- free-standing ZrO2 slab (parent phase: polar orthorhombic Pca21, orientation: (100), cation layers: 6), polar c direction, nothing adsorbed, each 51 Å² 1×2 cell with 1 O vacancy and 1 Mg in place of Zr, Mg in the second cation plane from the top: r2SCAN+rVV10 (remark: not checked against measurements) Mg incorporation energy from rock salt MgO with monoclinic ZrO2 formed 0.996 eV per Mg, change in vacuum-level offset upon doping (face nearer the dopants minus far face) 0.19 eV